| Formula | Case | Theory | Remark | Result |
|---|---|---|---|---|
| bilayer of GaSe-type GaInS2 (S-In-Ga-S from the bottom) on GaSe with its upper layer shifted 5/6 of the cell's long diagonal from AbbA AccA stacking | sites lettered from the bottom, anions in capitals, strained to a common lattice, AbbA BaaB is at 1/3 | r²SCAN+rVV10 | not checked against measurements | E − E(AbbA BaaB) 43.99 meV per unit cell; interlayer gap Δz between the interfacial atomic planes 3.562 Å; potential step (top vacuum minus bottom vacuum) 337.3 mV |
| a bilayer of GaSe-type Ga2SSe (Se-Ga-Ga-S from the bottom) on GaSe in AbbA AccA stacking | sites lettered from the bottom, anions in capitals, strained to a common lattice | optB86b-vdW | not checked against measurements; sensitive to the choice of valence shells | E − E(AbbA BaaB) 65.87 meV per unit cell; interlayer gap Δz between the interfacial atomic planes 3.845 Å |
| bilayer of GaSe-type GaInTe2 (Te-In-Ga-Te from the bottom) on GaSe-type GaInTe2 (Te-Ga-In-Te from the bottom) midway between AbbA BaaB and AbbA CbbC stacking | sites lettered from the bottom, anions in capitals | r²SCAN+rVV10 | not checked against measurements | E − E(AbbA BaaB) 20.27 meV per unit cell; interlayer gap Δz between the interfacial atomic planes 3.584 Å |